Computed values

metathesis reaction W(CH3)F5 + Al(CH3)3 → W(CH3)2F4 + Al(CH3)2F in the gas phase; ωB97X-D3(BJ); internuclear separation of the reacting W–F bond in the first reactant: 1.84 angstrom; Mayer bond order of the reacting W-F bond in the first reactant: 1.07; W Hirshfeld charge (first reactant): 0.93 e; reacting Al-C bond distance in reactant 2: 1.96 angstrom; Mayer bond index for the Al-C bond that reacts in the second reactant: 1.05; Hirshfeld charge of the aluminum atom in the second reactant: 0.59 e
transition structure for formation of WH3F3 and SiH3F via gas-phase ligand exchange of WH2F4 with SiH4, singlet PES; ωB97X-D3(BJ) (remark: a structure keeps a stray imaginary mode); W-F distance (breaking bond): 2.15 angstrom; MBO of the breaking W–F bond: 0.32; Si-H distance (breaking bond): 1.80 angstrom; MBO of the breaking Si–H bond: 0.38; incipient W–H bond distance: 1.79 angstrom; Mayer bond index for the forming W-H bond: 0.54